Simulation summary

Ga12 Ho4 Ni1 (space group Im-3m) by r2SCAN → mean Bader charge (Ho) 1.42 e, mean Bader charge (Ni) -0.48 e, mean Bader charge (Ga) -0.43 e
Zr2CuGeSi3 (space group Cmcm) by r2SCAN → mean Bader charge (Zr) 1.48 e, mean Bader charge (Cu) -0.29 e, mean Bader charge (Ge) -0.63 e, mean Bader charge (Si) -0.68 e
Cu1 Mo1 Pt4 (space group C2/m) by r2SCAN → mean Bader charge (Mo) 1.12 e, mean Bader charge (Pt) -0.39 e, mean Bader charge (Cu) 0.43 e
Rb4Re6S13 (space group C2/c) by r²SCAN+rVV10 → mean Bader charge (Rb) 0.84 e, mean Bader charge (Re) 0.99 e, mean Bader charge (S) -0.71 e
alpha-gold monoselenide by r²SCAN+rVV10 → mean Bader charge (Au) 0.09 e, mean Bader charge (Se) -0.09 e
Ir1 O5 P1 (space group C2/c) by r2SCAN → mean Bader charge (Ir) 2.20 e, mean Bader charge (P) 3.88 e, mean Bader charge (O) -1.22 e
LaIr3Ga2 (space group P6/mmm) by r2SCAN → mean Bader charge (La) 1.68 e, mean Bader charge (Ir) -0.92 e, mean Bader charge (Ga) 0.54 e
As2 La1 Rh5 Sr1 (space group P4/mmm) by r2SCAN → mean Bader charge (Sr) 1.43 e, mean Bader charge (La) 1.42 e, mean Bader charge (Rh) -0.49 e, mean Bader charge (As) -0.21 e
RbGaBr3 (space group P21/c) by r²SCAN+rVV10 → mean Bader charge (Rb) 0.86 e, mean Bader charge (Ga) 0.96 e, mean Bader charge (Br) -0.61 e
Co1 I4 Li2 (space group I-42m) by r²SCAN+U+rVV10 → mean Bader charge (Li) 0.89 e, mean Bader charge (Co) 0.91 e, mean Bader charge (I) -0.67 e
Zr2RhAu3 (space group P4mm) by r2SCAN → mean Bader charge (Zr) 1.80 e, mean Bader charge (Rh) -0.86 e, mean Bader charge (Au) -0.91 e
Ag3 Ga1 Zn1 (space group C2/m) by r2SCAN → mean Bader charge (Ag) -0.14 e, mean Bader charge (Zn) 0.21 e, mean Bader charge (Ga) 0.20 e
Al7 Ba2 Sn1 (space group P-4m2) by r2SCAN → mean Bader charge (Ba) 1.18 e, mean Bader charge (Al) -0.16 e, mean Bader charge (Sn) -1.23 e
Cl8 Na2 Np1 Pu1 (space group P2/m) by r²SCAN+U → mean Bader charge (Na) 0.89 e, mean Bader charge (Np) 2.13 e, mean Bader charge (Pu) 2.08 e, mean Bader charge (Cl) -0.75 e
Ga3 Sn1 Sr2 (space group Fmmm) by r2SCAN → mean Bader charge (Sr) 1.38 e, mean Bader charge (Ga) -0.60 e, mean Bader charge (Sn) -0.96 e
Ag1 Au1 Ba1 Ca1 (space group Amm2) by r2SCAN → mean Bader charge (Ba) 1.16 e, mean Bader charge (Ca) 1.36 e, mean Bader charge (Ag) -1.05 e, mean Bader charge (Au) -1.47 e
Ga3 La3 Mn1 (space group C2/m) by r2SCAN → mean Bader charge (La) 1.23 e, mean Bader charge (Mn) 0.05 e, mean Bader charge (Ga) -1.25 e
Cs3 S1 Te2 (space group P-62m) by r²SCAN+rVV10 → mean Bader charge (Cs) 0.77 e, mean Bader charge (Te) -0.76 e, mean Bader charge (S) -0.79 e
La3Ir4Ge4 (space group Immm) by r2SCAN → mean Bader charge (La) 1.61 e, mean Bader charge (Ir) -1.10 e, mean Bader charge (Ge) -0.11 e
Ag1 Mg3 Sn2 (space group P4/mmm) by r2SCAN → mean Bader charge (Mg) 1.49 e, mean Bader charge (Ag) -1.79 e, mean Bader charge (Sn) -1.35 e
Ag1 F6 Po1 (space group Fm-3m) by r2SCAN → mean Bader charge (Ag) 1.21 e, mean Bader charge (Po) 2.92 e, mean Bader charge (F) -0.69 e
C12H22Cl2MgN10O6 (space group P-1) by r²SCAN+rVV10 → mean Bader charge (Mg) 1.78 e, mean Bader charge (C) 0.36 e, mean Bader charge (O) -1.31 e, mean Bader charge (N) -0.64 e, mean Bader charge (H) 0.44 e, mean Bader charge (Cl) -0.77 e
Ce1 Cl2 H1 (space group P63/mmc) by r²SCAN+rVV10 → mean Bader charge (Ce) 1.97 e, mean Bader charge (H) -0.58 e, mean Bader charge (Cl) -0.70 e
I6 In1 Tl2 U1 (space group R3) by r²SCAN+U → mean Bader charge (Tl) 0.64 e, mean Bader charge (In) 0.68 e, mean Bader charge (U) 1.88 e, mean Bader charge (I) -0.64 e
Cu4 In1 La2 Sn3 (space group P-4m2) by r2SCAN → mean Bader charge (La) 1.51 e, mean Bader charge (Cu) -0.45 e, mean Bader charge (In) -0.06 e, mean Bader charge (Sn) -0.39 e
Cl5 O1 Te7 W1 (space group Pcca) by r²SCAN+rVV10 → mean Bader charge (W) 2.50 e, mean Bader charge (O) -1.02 e, mean Bader charge (Te) 0.21 e, mean Bader charge (Cl) -0.59 e
Al1 Au1 Ba1 In2 (space group I4mm) by r2SCAN → mean Bader charge (Ba) 1.26 e, mean Bader charge (Au) -1.49 e, mean Bader charge (In) -0.16 e, mean Bader charge (Al) 0.54 e
Ni4Pt5 (space group I4/mmm) by r2SCAN → mean Bader charge (Ni) 0.36 e, mean Bader charge (Pt) -0.29 e
Y6RhP2Se3 (space group C2/m) by r2SCAN → mean Bader charge (Y) 1.77 e, mean Bader charge (Rh) -2.13 e, mean Bader charge (P) -2.02 e, mean Bader charge (Se) -1.50 e
La1 Mn1 O6 Sr1 W1 (space group I-4) by r²SCAN+U → mean Bader charge (Sr) 1.64 e, mean Bader charge (La) 2.15 e, mean Bader charge (Mn) 1.55 e, mean Bader charge (W) 2.82 e, mean Bader charge (O) -1.36 e
In6 Li2 Na1 (space group Immm) by r2SCAN → mean Bader charge (Na) 0.81 e, mean Bader charge (Li) 0.88 e, mean Bader charge (In) -0.43 e
Li6Pb2O7 (space group P-1) by r2SCAN → mean Bader charge (Li) 0.90 e, mean Bader charge (Pb) 2.06 e, mean Bader charge (O) -1.36 e